Computed values

an m-Hf0.5Zr0.5O2 (-111) slab in vacuum (P21/c, 6 cation layers) (Hf/Zr alternate-plane ordering, clean, 1 Ba-for-Hf substitution and 1 V_O per 44 Å² surface unit cell, dopants in the surface cation plane) was studied in r2SCAN on r2SCAN+rVV10 geometries (remark: not checked against measurements), where its solution energy per barium atom from rock-salt BaO, releasing monoclinic HfO2 equals -1.099 eV per Ba and its E_vac offset change vs. undoped film (dopant-side face − far face) equals -1.83 eV.